{"compound": "MgSnP2", "space_group": "I-42d", "system": "+2.4% uniaxial strain along [110]", "method": "DFT-r2SCAN", "remark": "without LO-TO splitting", "maximum zone-center phonon frequency (no LO-TO splitting) [1/cm]": 358}
{"compound": "CdPb6Te7", "space_group": "#139", "method": "LC-ωPBE", "computed minimum vertical band gap [eV]": 4.856}
{"compound": "Al3Cu4W", "space_group": "#139", "method": "DFT-PBEsol", "N(E) within ~0.2 eV of EF [states/eV per atom]": 0.318, "Voigt–Reuss–Hill shear modulus [GPa]": 75.14, "Hill-averaged Young's modulus [GPa]": 194.5, "single-crystal elastic constant C11 [GPa]": 254.5, "single-crystal elastic constant C12 [GPa]": 87.43, "single-crystal elastic constant C13 [GPa]": 135.8}
{"compound": "Au2GeS3", "space_group": "Cmc21", "method": "DFT-PBEsol", "B0 [GPa]": 13}
{"compound": "La2TaNb3Ir4", "space_group": "C222", "method": "HSEsol+SOC", "volume per atom [A^3/atom]": 20.6}
{"compound": "LuCo4Au", "space_group": "F-43m", "method": "optB86b-vdW+SOC", "remark": "doubtful", "N(E) within ~0.2 eV of EF [states/eV per atom]": 1.384}
{"compound": "RuTi5", "space_group": "#123", "method": "PET-MAD-S 1.6 (machine-learned potential)", "single-crystal elastic constant C44 [GPa]": 69.85, "νH": 0.288, "isotropic aggregate VP [km/s]": 5.525, "polycrystalline transverse sound velocity [km/s]": 3.013, "elastic Debye temperature θD [K]": 392.7}
{"compound": "Hg3Mg2S5", "space_group": "#166", "method": "optB86b-vdW", "N(E) within ~0.2 eV of EF [states/eV per atom]": 0.335}
{"compound": "NbSi4GeC4", "space_group": "Cm", "method": "r2SCAN+SOC", "N(E) within ~0.2 eV of EF [states/eV per atom]": 0.256}
{"compound": "Na2LaO6I", "space_group": "R-3", "method": "DFT-PBEsol", "static εr": 17.3}
{"compound": "FeGa2Te4", "space_group": "#111", "system": "-1.2% [001] uniaxial strain", "method": "HISS", "remark": "not the ground state", "computed band gap Eg [eV]": 1.27}
{"compound": "Sc7Ti", "space_group": "P-6m2", "method": "r2SCAN-L", "remark": "doubtful: it includes the strain energy of another functional's geometry", "alloy formation energy referenced to the P63/mmc phases of titanium and scandium [meV atom⁻¹]": 42.20}
{"compound": "AlMoTi", "space_group": "#194", "method": "PET-MAD-S 1.6 (machine-learned potential)", "heat of formation [eV atom⁻¹]": -0.29}
{"compound": "NaCu2", "space_group": "Fd-3m", "method": "optB88-vdW", "heat of formation [eV atom⁻¹]": 0.05}
{"compound": "AlInNa2S3Se", "space_group": "#1", "method": "r2SCAN+SOC", "mixing energy relative to Na2InAlSe4 and Na2InAlS4 in the I-4 structure [meV atom⁻¹]": 1.154}
{"compound": "Al2InLi3Te6", "space_group": "#82", "method": "DFT-r2SCAN", "computed minimum vertical band gap [eV]": 2.369}
{"compound": "AlMo", "space_group": "#51", "system": "lattice fixed to that of MoPt", "method": "DFT-r2SCAN", "N(E) within ~0.2 eV of EF [states/eV per atom]": 0.534, "average Fermi velocity [10⁵ m/s]": 5.659, "direction-averaged Drude plasma frequency [eV]": 5.924, "orientation-averaged ρλ product [10⁻¹⁶ Ω m²]": 9.075}
{"compound": "AlLaAg2", "space_group": "R-3m", "method": "DFT-PBEsol", "heat of formation [eV atom⁻¹]": -0.29}
{"compound": "La3FeBi", "space_group": "R3m", "method": "MS-B86bl", "volume per atom [A^3/atom]": 29.1}
{"compound": "Ba4Ca3Sb4Sc", "space_group": "#121", "method": "DFT-PBEsol", "heat of formation [eV atom⁻¹]": -0.83}
{"compound": "Cu3In2O6Rh", "space_group": "#12", "method": "WC", "remark": "doubtful: it includes the strain energy of another functional's geometry", "mixing energy relative to CuRhO2 and CuInO2 in the R-3m structure [meV atom⁻¹]": -5.454}
{"compound": "CaScCu2Al2", "space_group": "P-3m1", "method": "DFT-PBEsol", "computed band gap Eg [eV]": 0.00}
{"compound": "SrZnC2O6", "space_group": "R-3", "system": "-0.75% biaxial strain in the (10-10) plane", "method": "SevenNet-l3i5+D3(BJ) (machine-learned potential)", "volume per atom [A^3/atom]": 11.7}
{"compound": "Pd2PtTa", "space_group": "#123", "system": "lattice fixed to that of VPd2Pt", "method": "DFT-r2SCAN", "lowest ω_opt(Γ) (< 0 if imaginary) [1/cm]": 120.4}
{"compound": "BiEr2S2", "space_group": "#139", "method": "DFT (LDA)", "net magnetization [μB per atom]": 1.07}
{"compound": "Sn2Ta3SbO12", "space_group": "P1", "method": "vdW-DF-cx", "electron effective mass m* [m0]": 0.80}
{"compound": "Ti2PtIrCu2Al2", "space_group": "P-4m2", "method": "SevenNet-0 (machine-learned potential)", "remark": "doubtful: it relaxed to a cell whose proportions differ from the given one's by over 8%", "single-crystal elastic constant C11 [GPa]": 203.7, "single-crystal elastic constant C12 [GPa]": 134.2, "single-crystal elastic constant C13 [GPa]": 165.7, "single-crystal elastic constant C33 [GPa]": 193.2, "single-crystal elastic constant C44 [GPa]": 38.21}
{"compound": "As2O8SrZr", "space_group": "#12", "method": "optB88-vdW", "remark": "doubtful", "hole conductivity effective mass (directional harmonic mean) [m0]": 4.487}
{"compound": "LaPb2PdSi", "space_group": "#107", "system": "lattice fixed to that of LaPdGe2Si", "method": "DFT-HSE06", "N(E) within ~0.2 eV of EF [states/eV per atom]": 0.215}
{"compound": "RbS2Y", "space_group": "#194", "system": "biaxially strained by +0.75% in the (10-10) plane", "method": "DFT-PBEsol", "remark": "without LO-TO splitting", "maximum zone-center phonon frequency (no LO-TO splitting) [1/cm]": 305}
{"compound": "wurtzite-derived Mg2N3Sb", "method": "M08-SO", "computed minimum vertical band gap [eV]": 5.040}
{"compound": "As2MgZn2", "space_group": "#164", "method": "DFT-HSE06", "remark": "without LO-TO splitting", "maximum zone-center phonon frequency (no LO-TO splitting) [1/cm]": 240}